First-principles data

Within r²SCAN+rVV10, the reaction GaCH3(g) → GaCH3* (adsorption of a growth species) on clean GaAs(111)A-2×2 (1.66 nm² cell) (remark: not checked against measurements) is found to have an E_ad (< 0 for a bound adsorbate) of -0.94 eV.
Within rev-vdW-DF2//r²SCAN+rVV10, AlCl3 adsorbate on a clean wurtzite ZnO(10-10) slab (coverage 0.75 per nm², intact) (remark: not checked against measurements) is found to have an E(adsorbate/surface) − E(surface) − ½E(Al2Cl6) of -2.68 eV.
Within ωB97M-V//r²SCAN+rVV10, the reaction GaCH3(g) → GaCH3* (adsorption of a growth species) on adsorbate-free InP(110) (1.47 nm² cell) (remark: not checked against measurements) is found to have an E_ad (< 0 for a bound adsorbate) of -1.53 eV.
Within rev-vdW-DF2//r²SCAN+rVV10, BH3 on H-terminated Si0.5Ge0.5(100)-(2×1), with one H per dimer atom (coverage 0.82 per nm², intact) (remark: not checked against measurements; one random arrangement of the alloy) is found to have an E(adsorbate/surface) − E(surface) − ½E(B2H6) of 0.19 eV.
Within rev-vdW-DF2, AlCl3 adsorbed on Ir(111), with a quarter layer of O in fcc hollows (2×2) (coverage 0.98 per nm², intact) (remark: not checked against measurements) is found to have an E(adsorbate/surface) − E(surface) − ½E(Al2Cl6) of -1.37 eV.
one Ne atom on free-standing monolayer 1T-HfS2 with one S vacancy in the upper face was studied in RPBE-D3(0) on r²SCAN+rVV10 geometries (remark: r2SCAN+rVV10 missed its lab check on the few such cases measured), where its adsorption energy (in its physisorption well on the upper side, negative if bound) equals -0.069 eV and its adsorption energy (in its physisorption well on the way out below, negative if bound) equals -0.040 eV.
AlMe2Cl adsorbed on GaN(0001), with three Cl for every four top Ga atoms (coverage 0.95 per nm², intact) was studied in ωB97M-V//r²SCAN+rVV10 (remark: not checked against measurements; the slab has an unscreened polarization field; at best metastable, as a reacted form is lower in r2SCAN+rVV10; a bond of the surface opens), where its adsorption energy relative to half a free dimethylaluminium chloride molecule, [AlMe2Cl]2 equals -0.12 eV.
trimethylaluminum (TMA) adsorbed on clean Ru(0001) (coverage 0.99 per nm², intact) was studied in rev-vdW-DF2 (remark: the same calculation in r2SCAN+rVV10 missed its lab check; at best metastable, as a reacted form is lower in r2SCAN+rVV10), where its adsorption energy relative to ½ Al2Me6 equals -1.44 eV.
AlMe2Cl adsorbed on hydroxylated α-Al2O3(0001), with 15.3 bridging OH per nm² (coverage 0.73 per nm², intact) was studied in r²SCAN+rVV10 (remark: not checked against measurements), where its adsorption energy relative to half a free dimethylaluminium chloride molecule, [AlMe2Cl]2 equals -1.30 eV.
The reaction Sb2(g) → Sb2* (adsorption of a growth species) on clean Ge(001)-(2×1) (2.56 nm² cell) was studied in rev-vdW-DF2//r²SCAN+rVV10 (remark: not checked against measurements), where its E_ad (< 0 for a bound adsorbate) equals -2.98 eV.
Within RPBE-D3//r²SCAN+rVV10, AlMe2Cl adsorbed on bare Si(111), with adatoms and rest atoms (2×2) (coverage 0.65 per nm², intact) (remark: the same calculation in r2SCAN+rVV10 missed its lab check; partly dissociated, with a bond stretched by over 18%; at best metastable, as a reacted form is lower in r2SCAN+rVV10) is found to have an adsorption energy relative to half a free dimethylaluminium chloride molecule, [AlMe2Cl]2 of -0.74 eV.
Within RPBE-D3//r²SCAN+rVV10, AlCl3 adsorbed on hydroxylated hexagonal La2O3(0001), with 10.0 OH per nm² (coverage 0.83 per nm², intact) (remark: not checked against measurements; partly dissociated, with a bond stretched by over 18%; one of several forms of this termination; the surface is metastable, as it has a lower form; a bond of the surface opens) is found to have an E(adsorbate/surface) − E(surface) − ½E(Al2Cl6) of -2.77 eV.